Calculations on ZrWSi (Fmmm) with LDA (remark: doubtful: it includes the strain energy of another functional's geometry) yield a formation energy per atom of -0.49 eV per atom.